Computed values

rhombohedral LiMgRhCl<sub>6</sub> (space group R3, no. 146), element: Li / PBEsol+U+V (each end's U and V by linear response) / mean voltage for removing all the Li, by PBEsol+U+V: 4.50 V
spinel LiCrGeO<sub>4</sub> (space group Imma, no. 74), element: Li / PBEsol+U+V (each end's U and V by linear response) / mean voltage for removing all the Li, by PBEsol+U+V: 5.63 V
monoclinic LiMnSi<sub>2</sub>O<sub>6</sub> (space group C2/c, no. 15), element: Li / PBEsol+U+V (each end's U and V by linear response) / mean voltage for removing all the Li, by PBEsol+U+V: 4.57 V